ThN(110) (Fm-3m) deposited on TiW(110) (Fd-3m) [bcc (110)] / r2SCAN+rVV10 / work per unit area to separate the interface into two free surfaces: 3.16 J/m² / shortest interatomic distance across the interface: 2.08 Å / contact potential difference (CPD): -1.57 eV